First-principles data

When the Va_Te× defect (site 4 of 6) in a sheet of BiSb₃Te₆ (20 atoms per supercell) is calculated with PBEsol, the electron affinity χ is 4.39 eV.
When Sn₃Ni₂Pd₄ (Amm2) is calculated with MACE-MPA-0 (machine-learned potential), the formation energy is -0.37 eV/atom.
We ran LDA on a (100) surface slab of NbW (ca. 10 Å thick, outermost niobium exchanged for rhenium) and found that its E_vac − E_F is 4.49 eV.
When Zn3P2 (P42/nmc) is measured, the formation enthalpy is -38 kcal/mol (298 K). When zinc phosphide (Zn₃P₂) (Ia3̄) is calculated with PBEsol, the formation energy is -0.14 eV/atom.
When the (010) face of MnMo (Cmmm) (t_film = 16.9 Å) is calculated with PBEsol (remark: doubtful), the average nearest-neighbor distance is 2.543 Å, the film thickness (nucleus to nucleus) is 14.83 Å and the minimum interatomic distance is 2.514 Å.
When the (100) surface of HfGeO4 (Cmmm) (6.6 Å film) is calculated with HSE06@PBE, the ionization energy is 9.32 eV.
When bulk ZnSe (F-43m) is measured, the band gap is 2.58 eV (298 K). When the (110) surface of zinc-blende ZnSe (F-43m) (12.2 Å film) is calculated with r2SCAN, the calculated smallest direct gap is 2.141 eV.
When the Va_Y× defect in In₂YN₃ (P3̄m1) (24 atoms per supercell) is calculated with r2SCAN, the total spin moment m_s of the cell is 3 μ_B and the max. atomic spin moment m_s is 0.256 μ_B.
We ran PBE+D3 on a two-dimensional crystal of SnGeS₂Se₂ (Pm) (2-layer-thick film) (remark: doubtful) and found that its ionization energy is 6.13 eV.
When the (010) face of monoclinic zirconia (t_film = 10.5 Å) is calculated with PBE, the average nearest-neighbor distance is 2.039 Å, the film thickness (nucleus to nucleus) is 9.452 Å and the minimum interatomic distance is 1.920 Å.
In experiments on bulk Ta2O5 (phase not stated), the band gap is 4.0 eV. We ran r2SCAN on the (010) face of tantalum pentoxide (Ta₂O₅) (Cmmm) (t_film = 19.7 Å) and found that its calculated E_gap is 1.31 eV.
We ran LDA on the Sn_Ni× defect in Sn₂NiPdZr₂ (R3m) (24 atoms per supercell) and found that its calculated largest E_g near the Fermi energy is 0.392 eV and its calculated energy separation between the highest filled and lowest empty states is 0.000 eV.
We ran PBEsol on Cr₂WSi₆ (C222) (remark: without LO-TO splitting) and found that its highest Γ-point phonon frequency is 476 1/cm.
When the (112̄0) face of MoW₂N₃ (P6̄m2) (t_film = 7.1 Å) is calculated with r2SCAN, the E_vac − E_F is 4.52 eV.
In the lab, NiS2 (Pa-3) shows a formation enthalpy of -131.4 kJ/mol (298 K). We ran MACE-MPA-0 (machine-learned potential) on vaesite (nickel disulfide) and found that its formation energy is -0.24 eV/atom.
We ran PBE on Ga₆P₅N (P31m) and found that its reciprocal of the direction-averaged inverse hole effective mass is 0.244 m_0, its G_H is 54.94 GPa, its Hill-averaged Young's modulus is 135.9 GPa, its maximum zone-centre vibrational frequency of the computational cell is 519.7 1/cm, its E_mix (ref. GaP and GaN, both P3m1) is 64.73 meV/atom and its Poisson's ratio from the Hill-averaged bulk and shear moduli is 0.237.